First-principles data

Al8SiO14 in Pmc21
functional: HSE06
calculated minimum direct band gap: 5.12 eV
calculated fundamental gap including spin–orbit effects: 5.12 eV

AgAl₅Te₈ in F4̄3m
functional: r²SCAN+rVV10
nearest-neighbour bond length d(Ag–Te): 2.69 Å
nearest-neighbour bond length d(Al–Te): 2.69 Å

AlFe₆Y₁₂ in Im3̄
functional: r2SCAN
Fe–Fe nearest-neighbor distance: 2.19 Å
nearest-neighbour bond length d(Y–Fe): 2.78 Å
nearest-neighbour bond length d(Y–Al): 3.45 Å

C₃H₂AgN₃O₂ in P2₁/c
functional: r²SCAN+rVV10
B_0: 33 GPa

MnCr2AsO8 in Cmmm
functional: HSE06
calculated E_gap: 0.00 eV

O₁₄P₅Yb in C2/c
functional: r2SCAN
ΔE to next VB (same spin): 0.00 eV
energy distance to the opposite-spin VBM: 0.19 eV

TiNbAlC in P63mc
functional: r2SCAN
nearest-neighbour bond length d(Ti–C): 2.10 Å
nearest-neighbour bond length d(Nb–C): 2.19 Å
nearest-neighbour bond length d(Ti–Al): 2.87 Å

rutile HfO2 in P42/mnm
functional: r2SCAN
electron effective mass m*: 0.89 m0

MnNNi₂Pt in P4/mmm
functional: r2SCAN
second-order elastic constant C11: 347 GPa
second-order elastic constant C12: 143 GPa
second-order elastic constant C13: 135 GPa
second-order elastic constant C33: 360 GPa
second-order elastic constant C44: 81.4 GPa
second-order elastic constant C66: 71.7 GPa

Ag₃CsSSe in P3m1
functional: r²SCAN+rVV10 shifted to the HSE06 gap
real part of the refractive index at 589 nm with the electric field perpendicular to c: 2.46
n (E ∥ c, λ = 589 nm): 2.33

AlIrTi₆ in Amm2, 193Ir Mössbauer resonance
functional: r2SCAN
Ir IS vs. Ir metal: 1.71 mm/s

C₁₆H₁₅ClN₄O₂ in P1̄
functional: r²SCAN+rVV10
electron effective mass m*: 7.70 m0